First-principles data

2H delafossite InCuO₂ by PBEsol → lattice constant a 3.310 Å, lattice constant c 11.54 Å, density 6.380 g/cm³, mean distance to the nearest neighbour 1.915 Å
BaSrTi2O6 (R3m), -3% biaxial strain in the (0001) plane, other dimensions held by PET-MAD-S 1.6 (machine-learned potential) → energy relative to the unstrained cell 26.55 meV/atom, mean in-plane stress, positive in tension -12.49 GPa